Simulation summary

With rev-vdW-DF2, we obtain for the band of the Hf-Cl stretch of Cl bonded to Hf (mixed with the antisymmetric Hf-O stretch of OH bonded to two Hf; 2 modes per cell) at the reacting site before the step O-HfCl3* + H2O → O-HfCl2(OH)* + HCl (earlier: HfCl4 binds at O-H and loses Cl as HCl) on a-HfO2 surface at a coverage of 6.7 OH/nm² (1.2 nm² cell) (remark: one small patch, and a learned potential made the glass) a d_avg of the bonds involved in the stretching mode of 2.358 Å.
Calculations on the gas-phase dissociative electron attachment e⁻ + Ge(hmds)2 → Ge(hmds)⁻ + hmds (hmds: bis(trimethylsilyl)amido) with r2SCAN-D4//ωB97X-D3(BJ) (remark: not checked against measurements) yield an E_th (thermochemical, 0 K) of 2.36 eV.